Calculated properties

Within DFT (PBE), the (11-20) surface of MgZnSe2 [P3m1] (6.1 Å thick) is found to have an ionisation energy of 6.0 eV.